Simulation summary

When the gas-phase ion-pair formation e⁻ + MoClBr4 → MoBr4⁺ + Cl⁻ + e⁻ is calculated with r²SCAN-D4//ωB97X-D3(BJ) (remark: not checked against measurements), the minimum energy thermochemically required for the reaction at 0 K is 6.66 eV.
We ran r²SCAN-D4//ωB97X-D3(BJ) on the gas-phase ion-pair formation e⁻ + BH2(SiH3) → BH(SiH3)⁺ + H⁻ + e⁻ (remark: not checked against measurements) and found that its minimum energy thermochemically required for the reaction at 0 K is 11.21 eV.
When the gas-phase dissociative ionization e⁻ + InH(OiPr) → In(OiPr)⁺ + H + 2 e⁻ is calculated with ωB97M-V//ωB97X-D3(BJ) (remark: not checked against measurements), the minimum energy thermochemically required for the reaction at 0 K is 9.09 eV.
We ran ωB97M-V//ωB97X-D3(BJ) on the gas-phase electron-impact dissociative ionization (CuI)2 + e⁻ → CuI⁺ + CuI + 2e⁻ (remark: not checked against measurements; includes a large, rough spin-orbit shift) and found that its minimum energy thermochemically required for the reaction at 0 K is 11.08 eV.
We ran PBE0-D3(BJ)//ωB97X-D3(BJ) on the gas-phase ion-pair formation e⁻ + TeCl(NEtMe) → Te(NEtMe)⁺ + Cl⁻ + e⁻ (remark: not checked against measurements; a ground state's spin is unsure) and found that its minimum energy thermochemically required for the reaction at 0 K is 6.59 eV.
When the reaction BF2(OH)(g) + e⁻ → BF(OH)⁺(g) + F⁻(g) + e⁻ is calculated with ωB97M-V//ωB97X-D3(BJ) (remark: not checked against measurements), the minimum energy thermochemically required for the reaction at 0 K is 11.43 eV.
We ran ωB97M-V//ωB97X-D3(BJ) on the fragmentation of gaseous Pb(OH) into Pb⁻ and OH upon electron attachment (remark: not checked against measurements) and found that its minimum energy thermochemically required for the reaction at 0 K is 2.41 eV.
We ran ωB97M-V//ωB97X-D3(BJ) on the gas-phase ion-pair formation e⁻ + tBuCHO → (CH3)3CCO⁺ + H⁻ + e⁻ (parent molecule: 2,2-dimethylpropanal) (remark: not checked against measurements) and found that its minimum energy thermochemically required for the reaction at 0 K is 9.40 eV.
We ran PBE0-D3(BJ)//ωB97X-D3(BJ) on the gas-phase ion-pair formation e⁻ + InBr3(C2H4) → InBr3⁻ + C2H4⁺ + e⁻ (remark: not checked against measurements) and found that its minimum energy thermochemically required for the reaction at 0 K is 8.29 eV.
When the gas-phase ion-pair formation e⁻ + Si(NH2)(OMe) → Si(NH2)⁺ + OCH3⁻ + e⁻ is calculated with ωB97M-V//ωB97X-D3(BJ) (remark: not checked against measurements), the minimum energy thermochemically required for the reaction at 0 K is 9.79 eV.
When the gas-phase dissociative electron attachment e⁻ + Rh(CO)(CNMe) → Rh(CO)⁻ + CNMe (CNMe: methyl isocyanide) is calculated with B2GP-PLYP-D3(BJ)//ωB97X-D3(BJ) (remark: not checked against measurements), the minimum energy thermochemically required for the reaction at 0 K is 0.34 eV.
When the gas-phase dissociative ionization e⁻ + BaCl → Ba + Cl⁺ + 2 e⁻ is calculated with ωB97M-V//ωB97X-D3(BJ) (remark: not checked against measurements), the minimum energy thermochemically required for the reaction at 0 K is 17.53 eV.
We ran ωB97M-V//ωB97X-D3(BJ) on the gas-phase dissociative electron attachment e⁻ + Mo(NtBu)2H2 → Mo(NtBu)H2 + NtBu⁻ (remark: not checked against measurements; the double hybrid and the other functionals disagree) and found that its minimum energy thermochemically required for the reaction at 0 K is 4.60 eV.
We ran ωB97M-V//ωB97X-D3(BJ) on gas-phase negative ion formation via e⁻ + MoSCl4 → MoCl4⁻ + S (remark: not checked against measurements; unsure, as CCSD(T) disagrees) and found that its minimum energy thermochemically required for the reaction at 0 K is -0.49 eV.
When the gas-phase ion-pair formation e⁻ + C3F6 → CF2CFCF2⁺ + F⁻ + e⁻ (parent molecule: hexafluoropropene) is calculated with r²SCAN-D4//ωB97X-D3(BJ) (remark: not checked against measurements), the minimum energy thermochemically required for the reaction at 0 K is 9.30 eV.
We ran CCSD(T)//ωB97X-D3(BJ) on the gas-phase dissociative electron attachment e⁻ + SiBr(OMe)2 → SiBr(OMe) + OCH3⁻ (remark: not checked against measurements) and found that its minimum energy thermochemically required for the reaction at 0 K is 1.36 eV.
We ran B2GP-PLYP-D3(BJ)//ωB97X-D3(BJ) on electron-impact ion-pair formation from gas-phase Mo(CO)3(NH3) producing Mo(CO)2(NH3)⁻ and CO⁺ (remark: not checked against measurements) and found that its minimum energy thermochemically required for the reaction at 0 K is 15.96 eV.
We ran B2GP-PLYP-D3(BJ)//ωB97X-D3(BJ) on gas-phase negative ion formation via e⁻ + PHF → PH⁻ + F (remark: not checked against measurements) and found that its minimum energy thermochemically required for the reaction at 0 K is 3.74 eV.
We ran CCSD(T)//ωB97X-D3(BJ) on the gas-phase dissociative ionization e⁻ + Si(SiH3)F3 → Si(SiH3)F2 + F⁺ + 2 e⁻ (remark: not checked against measurements) and found that its minimum energy thermochemically required for the reaction at 0 K is 24.23 eV.
We ran B2GP-PLYP-D3(BJ)//ωB97X-D3(BJ) on the gas-phase reaction e + C2H5F → CH3⁺ + CH2F + 2e (parent molecule: fluoroethane) (remark: this method's mean absolute error is over its lab check's limit) and found that its minimum energy thermochemically required for the reaction at 0 K is 13.60 eV.
When the gas-phase dissociative electron attachment e⁻ + LaMe2(OH) → LaMe(OH)⁻ + CH3 is calculated with r²SCAN-D4//ωB97X-D3(BJ) (remark: not checked against measurements), the minimum energy thermochemically required for the reaction at 0 K is 1.90 eV.
When the gas-phase ion-pair formation e⁻ + GeMe3(CF3) → GeMe2(CF3)⁺ + CH3⁻ + e⁻ is calculated with B2GP-PLYP-D3(BJ)//ωB97X-D3(BJ) (remark: not checked against measurements), the minimum energy thermochemically required for the reaction at 0 K is 10.73 eV.
We ran ωB97M-V//ωB97X-D3(BJ) on the gas-phase ion-pair formation e⁻ + Re(O)Me → ReO⁻ + CH3⁺ + e⁻ (remark: not checked against measurements) and found that its minimum energy thermochemically required for the reaction at 0 K is 11.44 eV.
When the gas-phase dissociative electron attachment e⁻ + SiCl3(OPh) → SiCl2(OPh)⁻ + Cl is calculated with B2GP-PLYP-D3(BJ)//ωB97X-D3(BJ) (remark: not checked against measurements), the minimum energy thermochemically required for the reaction at 0 K is 2.02 eV.
We ran B2GP-PLYP-D3(BJ)//ωB97X-D3(BJ) on the reaction AsO(OH)(g) + e⁻ → As(OH)⁺(g) + O(g) + 2e⁻ (remark: not checked against measurements) and found that its minimum energy thermochemically required for the reaction at 0 K is 13.97 eV.
We ran B2GP-PLYP-D3(BJ)//ωB97X-D3(BJ) on the gas-phase ion-pair formation e⁻ + SnF3(NH2) → SnF2(NH2)⁺ + F⁻ + e⁻ (remark: not checked against measurements; a structure keeps a stray imaginary mode) and found that its minimum energy thermochemically required for the reaction at 0 K is 10.05 eV.
When the gas-phase dissociative electron attachment e⁻ + GeMe3(NC4H8) → GeMe2(NC4H8)⁻ + CH3 (ligand: pyrrolidino) is calculated with PBE0-D3(BJ)//ωB97X-D3(BJ) (remark: not checked against measurements), the minimum energy thermochemically required for the reaction at 0 K is 1.96 eV.
We ran PBE0-D3(BJ)//ωB97X-D3(BJ) on the gas-phase dissociative electron attachment e⁻ + GeH2Br → GeHBr⁻ + H (remark: not checked against measurements) and found that its minimum energy thermochemically required for the reaction at 0 K is 0.48 eV.
We ran B2GP-PLYP-D3(BJ)//ωB97X-D3(BJ) on the loss of F⁻ from AlF(NH2)2 on gas-phase electron attachment to leave neutral Al(NH2)2 (remark: not checked against measurements) and found that its minimum energy thermochemically required for the reaction at 0 K is 3.49 eV.
When the gas-phase dissociative electron attachment e⁻ + Pt(MeCp)Me3 → Pt(MeCp)Me2⁻ + CH3 is calculated with ωB97M-V//ωB97X-D3(BJ) (remark: not checked against measurements), the minimum energy thermochemically required for the reaction at 0 K is 0.64 eV.
We ran r²SCAN-D4//ωB97X-D3(BJ) on the gas-phase dissociative electron attachment e⁻ + Si(CH2SiMe3)(OMe)3 → Si(OMe)3⁻ + CH2SiMe3 (remark: not checked against measurements) and found that its minimum energy thermochemically required for the reaction at 0 K is 2.64 eV.
We ran CCSD(T)//ωB97X-D3(BJ) on gas-phase C2H3⁺ production via e⁻ + C3H6 → C2H3⁺ + CH3 + 2e⁻ (parent molecule: propene) and found that its minimum energy thermochemically required for the reaction at 0 K is 12.89 eV.